DFT results

Crystal; Space group; System; Method; Result
PtPdNi2Ge4; Pm; -0.75% uniaxial strain along [010]; DFT-PBEsol; "first-shell Pt bond distance (max.) 2.933 Å; average Poisson strain 0.294 %"
NiPd₂PtSi₄; Pm, #6; +2.4% biaxial strain in the (100) plane; DFT-PBE; "first-shell Pt bond distance (max.) 2.995 Å; out-of-plane strain normal to (100) -1.778 %"
Mn2FePtZn4; Pmmm; -; DFT-PBEsol; first-shell Pt bond distance (max.) 2.704 Å
AlIn₃Pt₂; Cmmm, #65; -4.5% biaxial strain in the (001) plane; DFT-PBEsol; "first-shell Pt bond distance (max.) 2.751 Å; out-of-plane strain normal to (001) 4.636 %"
Ir2PtCuAl8; C222; +1.2% uniaxial strain along [001]; DFT-PBEsol; "first-shell Pt bond distance (max.) 2.609 Å; average Poisson strain -0.386 %"
Ti3PtSi4; Pm; +0.75% biaxial strain in the (010) plane; DFT-PBE; "first-shell Pt bond distance (max.) 2.882 Å; out-of-plane strain normal to (010) -0.667 %"
VPtS4; P2/m; at 1 GPa; PBE+D3(BJ); "first-shell Pt bond distance (max.) 2.407 Å; dilatation ΔV/V -1.963 %"
Pt2TeSe3; P2/m; +1% biaxial strain in the (001) plane; r2SCAN+D3(BJ); "first-shell Pt bond distance (max.) 2.656 Å; out-of-plane strain normal to (001) -2.099 %"
NiPtIr₂Si₄; Pm, #6; +2.4% biaxial strain in the (100) plane; DFT-PBEsol; "first-shell Pt bond distance (max.) 3.076 Å; out-of-plane strain normal to (100) -1.381 %"
Ni₃PtSi₄; Pm, #6; +3% uniaxial strain along [010]; DFT-PBE; "first-shell Pt bond distance (max.) 2.802 Å; average Poisson strain -1.146 %"
Ni₃PtSiGe₃; Pm, #6; -2.4% biaxial strain in the (001) plane; DFT-PBEsol; "first-shell Pt bond distance (max.) 2.836 Å; out-of-plane strain normal to (001) 2.974 %"
NiPtRu₂Ge₄; Pm, #6; -1% uniaxial strain along [100]; DFT-PBEsol; "first-shell Pt bond distance (max.) 3.224 Å; average Poisson strain 0.454 %"